Simulation summary

Q: What does PET-OMat-S (machine-learned potential) give for AlBN₂ (space group P3m1) (external pressure of 10 GPa)?
A: The average κ_L at 300 K is 42.27 W/m-K, the 300 K lattice thermal conductivity (LTC) transverse to the c axis is 37.51 W/m-K, the κ_L along the c axis at 300 K is 51.78 W/m-K and the lattice thermal conductivity (κ_xx + κ_yy + κ_zz)/3 at 300 K with one isotope per element is 42.75 W/m-K.

Q: What does PBEsol give for In₂Ti₆N (space group Fm-3m) (remark: doubtful)?
A: The λ is 1.662 and the electron mean free path at 300 K is 1.674 nm.

Q: What does MACE-MPA-0+D3(BJ) (machine-learned potential) give for Sb₂O₂S (space group P2₁/m)?
A: The ΔH_f is -1.06 eV/atom.

Q: What does HSE06+BSE give for ordered Mg₀.₅Zn₀.₅S (space group P3m1) (external pressure of 2 GPa)?
A: The BSE refractive index at 589 nm is 2.417.

Q: What does r2SCAN give for Pd₂P (space group Fm-3m)?
A: The volume per atom is 15.4 Å³/atom.

Q: What does WC give for B2NP (space group P-4m2) (+1% biaxial strain in the (001) plane)?
A: The theoretical direct gap E_g,dir is 0.359 eV.

Task: estimate the CHGNet 0.3.0 (machine-learned potential) result for ordered Mg₀.₅Zn₀.₅S₀.₅Se₀.₅ (space group R3m) (+1.5% biaxial strain parallel to (10-10)).
Answer: volume per atom 23.6 Å³/atom

Task: estimate the LDA result for Sn₅PbS₆ (space group C2/m).
Answer: lowest Γ-point phonon frequency excluding acoustic modes (imaginary reported as negative) -51.48 1/cm

Task: estimate the PBEsol result for zinc blende BiGa.
Answer: volume per atom 31.7 Å³/atom

Q: What does r2SCAN give for InRb₃P₂ (space group Ibam) (with the lattice vectors of K₃InP₂) (remark: doubtful)?
A: The static k value is 10.2.

Q: What does HSE06 give for ordered ScAl₀.₅Ga₀.₅ (space group P4/mmm) (with the lattice vectors of Sc₂ZnGa)?
A: The electronic density of states near the Fermi level (within about 0.2 eV) is 0.317 states/eV per atom and the ⟨v_F⟩ is 5.087 10⁵ m/s.

Q: What does r2SCAN give for ordered InPSTe₂.₅Se₀.₅ (space group P1)?
A: The volume per atom is 32.8 Å³/atom.

Task: estimate the HSE06 result for MgIrSb (space group F-43m).
Answer: lowest Γ-point phonon frequency excluding acoustic modes (imaginary reported as negative) 149.3 1/cm

Q: What does r2SCAN give for Zr₃Cd₂O₈ (space group C2/m) (-2.4% uniaxial strain parallel to [001])?
A: The distance from oxygen to the furthest atom in its first coordination sphere is 2.374 Å and the ⟨ε_⊥⟩ is 0.706 %.

Q: What does HSE06 give for Pt₃Ti₅ (space group P-4m2) (remark: without LO-TO splitting)?
A: The highest-frequency Γ mode without LO–TO splitting is 379 1/cm.

Q: What does HSE12 give for GaAlS2Se (space group Cm) (+0.5% biaxial strain in the (100) plane) (remark: without LO-TO splitting)?
A: The highest-frequency Γ mode without LO–TO splitting is 504 1/cm.

Q: What does revTPSS give for Bi₃In₄Sb (space group P-43m) (remark: doubtful: it includes the strain energy of another functional's geometry)?
A: The ΔH_mix relative to InSb (F-43m) and InBi (F-43m) is 3.743 meV/atom.

Q: What does HSE06 give for ordered Mg₂Si₀.₅Sn₀.₅ (space group P4/mmm)?
A: The theoretical VBM–CBM gap is 0.26 eV.

Q: What does r2SCAN give for GaNi₂Fe₂ (space group R-3m) (with the lattice vectors of Fe₂Ni₂Al) (remark: without LO-TO splitting)?
A: The highest-frequency Γ mode without LO–TO splitting is 260 1/cm.

Task: estimate the r2SCAN+D3(BJ)-ATM result for Ti₂Ge₅C₇ (space group R3m) (-1.2% biaxial strain parallel to (0001)).
Answer: strain energy 4.887 meV/atom and mean in-plane stress (negative in compression) -5.458 GPa

Q: What does N12-SX give for zinc blende GaAs (space group F-43m)?
A: The theoretical direct gap E_g,dir is 1.384 eV.
In experiments on it, the band gap is 1.42 eV (sphalerite, 298 K).

Q: What does LDA give for rock salt CaO (space group Fm-3m) (-1.6% uniaxial strain parallel to [110])?
A: The strain energy is 2.212 meV/atom and the σ_uniaxial (tensile > 0) is -3.409 GPa.

Q: What does r2SCAN give for Cu₂LiN₂ (space group I4/mmm)?
A: The electronic density of states near the Fermi level (within about 0.2 eV) is 0.211 states/eV per atom.

Task: estimate the PBEsol result for NiAuFe (space group I4mm).
Answer: total magnetic moment per atom 1.14 μB per atom